DFT results

V5Ge3 (P63/mcm), (10-11) surface, ending in half a plane of V over Ge, V, VGe, V, Ge, 2 V and Ge by r2SCAN -> outward displacement of the outermost V atoms relative to the slab centre -0.92 Å
BaO8P2Zn2 (P2_1/c), Ba on the Zn site (BaZn), site 4e at 0.43 0.07 0.71 by r2SCAN with HSE06 band edges -> ZPL (e⁻ capture at q = +1) 4.86 eV, dFC (electron capture, initial charge state +1) 1.46 eV, ⟨ħω⟩ (e⁻ capture, initial q = +1) 70 meV, lower limit of the Huang-Rhys parameter for electron capture at q = +1 20.8, classical barrier height Eb for radiationless electron capture at defect charge +1 1.98 eV, Eem (radiative e⁻ capture, initial charge +1) 3.40 eV
(110) ordered ZnGe0.5Si0.5N2 surface (I-4), N termination above ZnSi, from the bulk band edges by HSE06 -> electron affinity 3.08 eV
GeK4Se4 (P-43n), vacancy on the Ge sublattice (VGe), site 6c at 0.25 0.5 0, in the growth that favours it most by r2SCAN+rVV10 with HSE06 band edges (remark: further charges may be stable) -> defect formation energy at mid-gap 1.57 eV